| Crystal | Symmetry | System | Functional | Remark | E_surf [J m-2] |
|---|---|---|---|---|---|
| PdRhHf4(010) surface | #65 | 10.5 Å slab | DFT (r2SCAN) | - | 2.6 |
| InBSb2 | P3m1 | (11-20) surface, 8.1 Å film | r2SCAN+D3(BJ) | doubtful: it includes the strain energy of another functional's geometry | 0.3 |
| CuAg2SbSe4(100) surface | #121 | 14.3 Å slab | DFT (r2SCAN) | - | 0.5 |
| Zn2Au2Ti(001) surface | #63 | 8.6 Å slab | r2SCAN+SOC | - | 1.3 |